Formula  Space group  System  Functional  Remark  Solution energy (Ta-rich, Ir from bulk Ir) [eV]  Solution energy (N-rich, Ir from bulk Ir) [eV]
TaN  P-62m, #189  Ir-for-Ta substitution, most stable of the symmetry-inequivalent sites, chemical-potential limits from the pure elements or the onset of spontaneous vacancies, other compounds neglected  r2SCAN  not checked against measurements; may not be converged with the cell's size  3.95  1.25